Calculated properties

1. α-cristobalite SiO2(101) with 4.9 single silanols per nm², C atom (in C7H10HfN; bonded to 2 H, N and Hf) of the adsorbed product of the step O-Hf(C5H5)(NMe2)2* → O-Hf(C5H5)(NMeCH2)* + HNMe2 (earlier: HfCp(NMe2)3 binds at O-H and loses NMe2 as HNMe2), coverage 0.61 per nm²: r2SCAN ΔSCF on r2SCAN+rVV10 geometries (remark: its lab check passed, but had no case like this; the product may have lower forms) core-level C 1s binding energy (from the vacuum level of the adsorbate-free surface, calibrated to one measured line) 288.79 eV